Simulation summary

| Crystal | Space group | Theory | Formation energy per atom [eV atom⁻¹] |
|---|---|---|---|
| C2NbMo3 | P-3m1 | PBEsol | -0.27 |